r2SCAN meta-GGA gives a nitrogen dangling bond with three Ga neighbours plus an added F atom, near the interface of SiO2 grown on the polar faces of Al0.25Ga0.75N (depth 1.1 Å in the Al0.25Ga0.75N, N-polar (000-1) face against SiO2, interface 2) (remark: one site in one model; a lower structure may be missing; the passivant doesn't stay bonded at the defect; the defect moves or rebonds away from this site; a nearby site is lower; a lower state of another sort isn't counted; the same calculation in HSE06 missed its lab check) a trap energy E_T − E_V for the 0/-1 transition, with respect to the Al0.25Ga0.75N valence band of 0.70 eV. HISS predicts that a Sb_Si substituent at a Si dangling-bond site with three N back-bonds near the Si3N4/polar-Al0.25Ga0.75N interfaces (a-Si3N4/Al0.25Ga0.75N(000-1) N-face, interface 2, 5.1 Å into the a-Si3N4) (remark: one site in one model; involves a charge at which the stack's own anions bond to each other; its depth differs with its charge; the same calculation in HSE06 missed its lab check) has a trap energy E_T − E_V for the +2/0 transition, with respect to the Al0.25Ga0.75N valence band of 1.69 eV.